tetragonal ordered CuAl₀.₅Ga₀.₅Se₂ (I4̄); vdW-DF-C09; ΔE_mix vs. I4̄2d CuAlSe₂ and I4̄2d CuGaSe₂: 1.898 meV atom⁻¹